Simulation summary

1. Sc2HfNbO in P4/mmm: r2SCAN meta-GGA ε″ (interband, 3 eV) 13, ε″ (interband, 5 eV) 8.1
2. C30H26F8S2 in P-1: r2SCAN+rVV10 m_e* 4.30 m0
3. Ba2PtZn6Al in R-3m: r2SCAN meta-GGA total DOS at the Fermi energy calculated with SOC 0.43 per eV per atom
4. PtSr₃I₃ in No. 11: r2SCAN+rVV10 cell volume per atom 38 Å³/atom